First-principles data

Within r²SCAN with semicore states, an O atom (bonded to 1 In, 2 Ga and 1 Zn at 1.85 to 2.17 Å) in non-crystalline InGaZnO₄ formed by cooling at 270 kelvin per picosecond (defect-free, quenched sample 3) (remark: such values missed their lab check; a learned potential made the glass) is found to have a NQCC C_Q for ¹⁷O of 1.97 MHz.